Within rVV10, SSnTe in No. 12 (+1.6% biaxial (100) strain at constant perpendicular cell length) (remark: without LO-TO splitting) is found to have a highest Γ-point phonon frequency of 245 cm^-1.